{"compound": "amorphous HfO2 with 6.7 OH per nm²", "system": "tetrakis(dimethylamido)hafnium adsorbed on a full inhibitor layer of butanethiol (bound by BuSH + OH* → C4H9S* + H2O; 3.3 per nm²), 1.19 nm² cell", "method": "rev-vdW-DF2//r2SCAN+rVV10", "remark": "not checked against measurements; one patch of a glass that a learned potential made", "molecular adsorption energy (negative if bound) [eV]": -0.77}
{"compound": "a-SiO2 slab with 4.1 surface OH per nm²", "system": "Mo(CO)6 adsorbed on a full inhibitor layer of acetic acid (bound by AcOH + OH* → C2H3O2* + H2O; 3.4 per nm²), less one molecule per cell,, 1.45 nm² surface unit cell", "method": "ωB97M-V//r2SCAN+rVV10", "remark": "not checked against measurements; one patch of a glass that a learned potential made; the slab has a lower form", "molecular adsorption energy (negative if bound) [eV]": -0.68}
{"compound": "a-Al2O3 slab with 7.2 surface OH per nm²", "system": "tricarbonyl(cycloheptatriene)molybdenum adsorbed on a full inhibitor layer of (dimethylamino)trimethylsilane (bound by SiMe3(NMe2) + H* → SiC3H9* + C2H7N; 2.7 per nm²), 1.11 nm² surface unit cell", "method": "rev-vdW-DF2//r2SCAN+rVV10", "remark": "not checked against measurements; one patch of a glass that a learned potential made; the slab has a lower form", "molecular adsorption energy (negative if bound) [eV]": -0.71}
{"compound": "clean (0001) facet of Ru", "system": "(1,3-cyclohexadiene)(p-cymene)ruthenium adsorbed on a full inhibitor layer of bis(dimethylamino)dimethylsilane (bound by SiMe2(NMe2)2 → SiC6H17N2* + ½ H2; 1.9 per nm²), 1.57 nm² surface unit cell", "method": "rev-vdW-DF2//r2SCAN+rVV10", "remark": "not checked against measurements", "molecular adsorption energy (negative if bound) [eV]": -0.64}
{"compound": "a-Si3N4 slab terminated by NH2 (4.3 nm⁻²) and NH (4.3 nm⁻²)", "system": "tetrakis(dimethylamido)hafnium adsorbed on a full inhibitor layer of butanal (bound by butanal → C4H8O*; 0.9 per nm²), 1.16 nm² surface unit cell", "method": "optB88-vdW//r2SCAN+rVV10", "remark": "not checked against measurements; one patch of a glass that a learned potential made; the slab has a lower form", "molecular adsorption energy (negative if bound) [eV]": -1.28}
{"compound": "TiN(111), with a full layer of O in the places of the next N, and H on one O in three, carrying the product of O-H* + MoO2Cl2 → O-MoO2Cl* + HCl", "system": "H2 adsorbed, 0.93 nm² surface unit cell", "method": "rev-vdW-DF2//r2SCAN+rVV10", "remark": "not checked against measurements; includes a surface proton's move", "molecular adsorption energy (negative if bound) [eV]": 0.19}
{"compound": "clean (110) facet of W", "system": "tetrakis(ethylmethylamido)hafnium adsorbed on a full inhibitor layer of (dimethylamino)trimethylsilane (bound by SiMe3(NMe2) → SiC5H14N* + ½ H2; 2.0 per nm²), 1.48 nm² surface unit cell", "method": "r2SCAN+rVV10", "remark": "not checked against measurements", "molecular adsorption energy (negative if bound) [eV]": -0.78}
{"compound": "Co native oxide surface model: wurtzite CoO(0001), 5.7 OH/nm², all bridging", "system": "pyridine adsorbed, 1.40 nm² surface unit cell", "method": "HSE06-D3(BJ)//r2SCAN+rVV10", "remark": "not checked against measurements; includes a rearrangement of the surface", "molecular adsorption energy (negative if bound) [eV]": -1.05}
{"compound": "amorphous Ta2O5 with 4.7 OH per nm²", "system": "HfCl4 adsorbed on a full inhibitor layer of (dimethylamino)trimethylsilane (bound by SiMe3(NMe2) + H* → SiC3H9* + C2H7N; 3.9 per nm²), 1.27 nm² cell", "method": "rev-vdW-DF2//r2SCAN+rVV10", "remark": "not checked against measurements; one patch of a glass that a learned potential made; the slab has a lower form", "molecular adsorption energy (negative if bound) [eV]": -0.40}
{"compound": "clean (110) facet of Mo", "system": "tetrakis(dimethylamido)hafnium adsorbed on a full inhibitor layer of butylphosphonic acid (bound by BuPO3H2 → PC4H10O3* + ½ H2; 5.9 per nm²), 1.54 nm² surface unit cell", "method": "optB88-vdW//r2SCAN+rVV10", "remark": "not checked against measurements", "molecular adsorption energy (negative if bound) [eV]": -0.74}
{"compound": "amorphous TiO2 with 4.1 OH per nm²", "system": "MoCl5 adsorbed on a full inhibitor layer of (dimethylamino)trimethylsilane (bound by SiMe3(NMe2) + H* → SiC3H9* + C2H7N; 3.4 per nm²), 1.46 nm² cell", "method": "HSE06-D3(BJ)//r2SCAN+rVV10", "remark": "not checked against measurements; one patch of a glass that a learned potential made", "molecular adsorption energy (negative if bound) [eV]": -0.66}
{"compound": "hydroxylated monoclinic ZrO2(-111), with 4.5 bridging OH per nm², carrying the product of O-H* + MoO2Cl2 → O-MoO2Cl* + HCl", "system": "H2 adsorbed, 1.33 nm² surface unit cell", "method": "r2SCAN+rVV10", "remark": "not checked against measurements; the precursor's own reaction is doubtful", "molecular adsorption energy (negative if bound) [eV]": -0.19}
{"compound": "amorphous Si2N2O functionalized with NH2 at 1.7/nm², OH at 3.4/nm² and NH at 3.4/nm²", "system": "HfCl4 adsorbed on a full inhibitor layer of (dimethylamino)trimethylsilane (bound by SiMe3(NMe2) + H* → SiC3H9* + C2H7N; 2.5 per nm²), less one molecule per cell,, 1.18 nm² surface unit cell", "method": "ωB97M-V//r2SCAN+rVV10", "remark": "not checked against measurements; one patch of a glass that a learned potential made; the slab has a lower form", "molecular adsorption energy (negative if bound) [eV]": -1.28}
{"compound": "a-MoO3 with 4.1 OH/nm² (Mo native oxide model)", "system": "Hf(NO3)4 adsorbed, 1.46 nm² surface unit cell", "method": "HSE06-D3(BJ)//r2SCAN+rVV10", "remark": "not checked against measurements; one patch of a glass that a learned potential made", "molecular adsorption energy (negative if bound) [eV]": -0.88}
{"compound": "clean (111) facet of Ir", "system": "butanethiol adsorbed, 1.02 nm² surface unit cell", "method": "rev-vdW-DF2//r2SCAN+rVV10", "remark": "this method missed its lab check on desorption", "molecular adsorption energy (negative if bound) [eV]": -1.65}
{"compound": "Si(100)-(2×1), with one H on each dimer atom, carrying the product of Si-H* + RuCpEt(CO)2 → Si-RuEt(CO)2* + CpH", "system": "H2 adsorbed, 1.18 nm² surface unit cell", "method": "r2SCAN+rVV10", "remark": "not checked against measurements; includes a rearrangement of the surface", "molecular adsorption energy (negative if bound) [eV]": -0.81}
{"compound": "bare C54-TiSi2(001)", "system": "MoCl5 adsorbed on a full inhibitor layer of aniline (bound by aniline → C6H6N* + H*; 4.5 per nm²), 1.57 nm² cell", "method": "rev-vdW-DF2//r2SCAN+rVV10", "remark": "not checked against measurements; the adsorbed precursor is ionized, so this holds only at about one per cell; the slab has a lower form", "molecular adsorption energy (negative if bound) [eV]": -0.81}